Simulation summary

* TiPt2NiSi4 (space group Pm), +2% uniaxial strain along [010]: DFT-PBE cell length a 5.475 Å, b lattice parameter 3.577 Å, unit cell dimension c 6.078 Å, volumetric mass density 8.496 g cm⁻³, mean nearest-neighbour (NN) spacing 2.429 Å, shortest Pt nearest-neighbour distance 2.425 Å